First-principles data

According to r²SCAN molecular dynamics, the recoil ejection of H from the surface of Si(100)-(2×1):H surface (initially one H per dimer atom) with HCl added at a coverage of 3.4 nm⁻² (PKA: H with 1 H–Si bond to the surface, depth from topmost atom: 2.10 Å, direction: outward normal, cell: 1.18 nm², temperature: 0 K) (remark: this method missed its lab check on differences between elements' cohesive energies; from the kinematics of one elastic head-on hit from behind, so not a sputtering threshold) has a minimum He ion energy to give the threshold recoil of 5.62 eV, a minimum Ne ion energy to give the threshold recoil of 19.9 eV, a minimum Ar ion energy to give the threshold recoil of 37.6 eV, a minimum Kr ion energy to give the threshold recoil of 76.9 eV, a minimum Xe ion energy to give the threshold recoil of 120 eV and a minimum electron energy to give the threshold recoil of 1.66 keV.